Task: estimate the r2SCAN+rVV10 result for a free-standing (100) slab of polar orthorhombic (Pca21) Hf0.5Zr0.5O2 with 6 cation layers (polar axis c, Hf and Zr in alternate planes, 1×2 cell, bare, doped with 2 Ga for Hf and 1 O vacancy per 51 Å² cell, dopants in the outermost cation layer at the face with the lower vacuum level before doping) (remark: not checked against measurements; the doped film is only metastable).
Answer: solution energy (taking up β-Ga2O3 and giving off monoclinic HfO2) -0.227 eV per Ga and change on doping in the vacuum-level step (face with the higher vacuum level before doping minus face with the lower vacuum level before doping) -0.25 eV